First-principles data

harmonic transition-state theory on RPBE//rev-vdW-DF2 run on formation of CH3C(O)CHC(CH2)O* + OH* from acac* + O* on the Ru(10-11) facet, acac: acetylacetonate finished: log10 k_fwd (s⁻¹ per site, unit coverages) at 200 °C = 1.4, log10 k_fwd (s⁻¹ per site, unit coverages) at 300 °C = 3.5, log10 k_fwd (s⁻¹ per site, unit coverages) at 400 °C = 4.9, 300 °C reverse rate constant per site at unit coverages, log10(k/s⁻¹) = 4.1
harmonic transition-state theory on rev-vdW-DF2 run on breakdown of Mo(CO)(NO) already adsorbed on molybdenum (111) into Mo(CO)* and NO* (remark: this method missed its lab check on barriers; only an estimate, as no saddle converged) finished: log10 k_fwd (s⁻¹) at 200 °C = 7.4, log10 k_fwd (s⁻¹) at 300 °C = 8.4, log10 k_fwd (s⁻¹) at 400 °C = 9.1, 300 °C reverse rate constant per site at unit coverages, log10(k/s⁻¹) = 10.0